DFT results

crystal, symmetry, system, theory, remark, result
GeSeTe, C2/m, -, rVV10, without LO-TO splitting, highest zone-center phonon 266 cm⁻¹
triclinic copper tungstate, P-1, "substitutional scandium on the tungsten site (ScW), 1/4 substitution", AM05, "not the ground state; doubtful: the moment doesn't fit the electron count, so bands are partly filled on this k-mesh", net spin moment of the cell 1.831 μB; largest spin moment on one atom 0.698 μB
Y2Pd2In, P4/mbm, -, DFT-r2SCAN, doubtful, density of states within about 0.2 eV of the Fermi level 0.440 states/eV per atom
KYIn2Cl6, R3, "neutral Cl vacancy (site 2 of 2), 30-atom cell", DFT-PBEsol, -, net spin moment of the cell 1 μB; largest spin moment on one atom 0.157 μB